Computed values

Compound & Symmetry & Method & Result & expt. \\
\hline
BiRbCl4 & P2/c & G0W0 with spin-orbit coupling & calculated VBM–CBM gap 4.95 eV & - \\
Al4Th & Imma & BEEF-vdW & density ρ 5.53 g/cc; total DOS at the Fermi energy 0.61 per eV per atom & - \\
Ni2TlS2 & I4/mmm & DFT (r2SCAN) & maximum on-site magnetic moment 0.53 μ_B; saturation magnetic polarisation J_s 0.00 T; magnitude of the spin polarization at the Fermi level 0.0 %; energy gain of the FM state over the most stable alternative spin configuration -8 meV per magnetic atom & - \\
rock salt BaSe & Fm-3m & DD-r2SCANH with spin-orbit coupling & calculated VBM–CBM gap 3.34 eV & band gap 3.42 eV (NaCl structure, 2 K, indirect, X-Gamma) \\